Calculated properties

Crystal, Case, Method, Remark, "ΔE_rem (minimum over sites found, any ligands supplied by the surface) [eV]"
"Ge(111):Cl with one Cl on every top-layer Ge atom, plus 3.2 adsorbed Cl per nm²", "removal of one surface atom as GeCl2(g), cell area 1.25 nm²", RPBE//r2SCAN+rVV10, "not checked against measurements; a rebuilt layer, which a real surface needn't reach; an upper bound", 0.12
"initially bare Ag(111), after adsorbing 3.5 N per nm²", "removal of one surface atom as Ag(g), 0.86 nm² cell", r2SCAN+rVV10, "not checked against measurements; a rebuilt layer, which a real surface needn't reach; an upper bound; r2SCAN+rVV10's magnetism here may be an artefact", 3.13